DFT results

Task: estimate the r²SCAN result for an O atom (bonded to 2 In and 1 Ga; 2.96 Å from the defect) at an O vacancy (charge 0; the missing O was bonded to 2 Ga and 1 Zn; nearest metals Ga at 1.4 Å, Ga at 1.5 Å, Zn at 2.8 Å, In at 2.9 Å and In at 3.4 Å) in amorphous InGaZnO4 (remark: such values missed their lab check; a learned potential made the glass; includes a lasting rearrangement of the glass).
Answer: quadrupole coupling C_Q of ¹⁷O 5.39 MHz and field-gradient asymmetry η 0.37

Q: What does r2SCAN with semicore states give for an O atom (bonded to 1 Ga and 2 Zn at 1.83 to 1.92 Å) in amorphous In-Ga-Zn-O (In:Ga:Zn = 4:2:3) (defect-free, quenched sample 6) (remark: such values missed their lab check; a learned potential made the glass)?
A: The quadrupole coupling C_Q of ¹⁷O is 3.59 MHz.

Q: What does LAK on r2SCAN geometries give for an O atom (bonded to 1 Ga and 2 Zn; to 1 In, 1 Ga and 1 Zn without the defect; 2.39 Å from the defect) at an O vacancy (charge +2; the missing O was bonded to 2 In and 2 Zn; nearest metals Zn at 1.8 Å, Zn at 2.1 Å, In at 2.3 Å, In at 2.7 Å and Ga at 3.3 Å) in amorphous In-Ga-Zn-O (In:Ga:Zn = 2:1:1) (remark: such values missed their lab check; a learned potential made the glass; includes a lasting rearrangement of the glass)?
A: The quadrupole coupling C_Q of ¹⁷O is -3.94 MHz.

Q: What does r²SCAN give for an O atom (bonded to 3 In; to 3 In and 1 Zn without the defect; 3.21 Å from the defect) at interstitial H (charge +1; as a hydroxyl; nearest metals Zn at 2.5 Å, Zn at 2.7 Å, Ga at 2.8 Å, In at 2.8 Å and In at 2.9 Å) in amorphous In-Ga-Zn oxide (In:Ga:Zn = 2:2:1) (remark: such values missed their lab check; a learned potential made the glass)?
A: The quadrupole coupling C_Q of ¹⁷O is 4.45 MHz and the field-gradient asymmetry η is 0.61.